Formula; Case; Theory; Remark; Hf 4f7/2 CLS relative to the substrate component [eV]; Final-state (screening) contribution to the Hf 4f7/2 binding energy shift from the substrate line [eV]
clean m-HfO2(001); "surface Hf atom (bonded to 6 O; 0.9 Å below the adsorbate-free surface's top heavy atom) beside intact adsorbed Ru(EtCp)2, θ = 0.95 nm⁻²"; r2SCAN ΔSCF on r2SCAN+rVV10 geometries; "its lab check passed, but had no case like this; the surface is metastable, as it has a lower form; partly dissociated, with a bond stretched by over 18%; a bond of the surface opens; less sure, as electrons probably drifted into a level that the hole pulls down; less sure for a transition metal in a compound"; -0.15; -0.04